Simulation summary

Compound & Symmetry & Method & Bulk modulus B [GPa] \\
\hline
titanium orthosilicate (TiSiO4) & Cmc2_1 & r2SCAN meta-GGA & 62 \\
Be5La4B11O27F & P1 & r2SCAN+rVV10 & 176 \\
Mo2CuO7 & P2/c & r2SCAN+U & 35 \\
CoVGe & Pnma & r2SCAN meta-GGA & 163 \\
copper(I) orthovanadate (Cu3VO4) & Cm & r2SCAN+U & 103 \\
Zn2Cu2LuP3 & R-3m & r2SCAN meta-GGA & 91 \\
AlCa4LiAs4 & P2_1 & r2SCAN meta-GGA & 47 \\
Mg2YSi2 & P4/mmm & r2SCAN meta-GGA & 74 \\